DFT results

orthorhombic Ag<sub>3</sub>Sn (space group Pmmn), cleavage along the (001) plane, D0ₐ (b < c < a), cut across a 1.75 Å interplanar spacing, both faces terminated by Ag and Sn together
functional: RPBE on rescaled r²SCAN geometries
remark: not checked against measurements
relaxed work of separation (both faces together, in the 1×1 cell): 0.894 J/m²
rigid work of separation (both faces together, unrelaxed): 0.923 J/m²
peak traction (in rigid separation, estimated at r2SCAN's peak opening): 6.78 GPa